Calculated properties

Ge3 N8 Si2 Sn1 (Pm), biaxially strained by +1% in the (001) plane / HSE06@PBE / computed Eg 3.83 eV
half-Heusler TiCoSb / DFT-PBE / wavenumber of the lowest-lying optical phonon at the Brillouin zone centre (negative if imaginary) 227.4 1/cm / direction-averaged optical dielectric constant 20.39 / directionally averaged long-wavelength refractive index 4.516 / signed birefringence (nε − nω) 0.000
C1 Si9 (I-4), sheared by +4.5% between the [100] and [001] axes / GFN1-xTB (tight binding) / elastic strain energy 8.520 meV per atom / stress in shear 3.147 GPa
Cd1 O3 Sn1 (R32) / SevenNet-l3i5 (machine-learned potential) / arithmetic mean of the Voigt and Reuss shear moduli 42.59 GPa / polycrystalline Young's modulus (Hill) 115.9 GPa / elastic stiffness coefficient c11 213.8 GPa / elastic stiffness coefficient c12 134.6 GPa / elastic stiffness coefficient c13 91.83 GPa / elastic stiffness coefficient c33 192.8 GPa
Nb1 O2 Se1 Sr1 (P4/mmm), at a pressure of 5 GPa / DFT (LDA) / volume 16.1 Å³ per atom
hexagonal WSi2 (P6222) / PET-OMAD-S (machine-learned potential) / arithmetic mean of the Voigt and Reuss shear moduli 136.0 GPa / polycrystalline Young's modulus (Hill) 336.9 GPa / elastic stiffness coefficient c11 409.4 GPa / elastic stiffness coefficient c12 88.50 GPa / elastic stiffness coefficient c13 142.1 GPa / elastic stiffness coefficient c33 372.3 GPa [experimental value: WSi2 (I4/mmm): shear modulus 204 GPa, Young's modulus 468 GPa]
Ga1 S1, 2D form, biaxially strained in plane by -1.2% / RPBE / elastic strain energy 2.882 meV per atom / average in-plane stress σ2D (+ tensile, − compressive) -1.163 N/m
hexagonal Ge2Sb2Te5 (P-3m1), -1% uniaxial strain along [1-100] / PBE0@PBE / computed Eg 0.97 eV [experimental value: unstrained Ge2Sb2Te5 (hexagonal, P-3m1): optical gap 0.5 eV]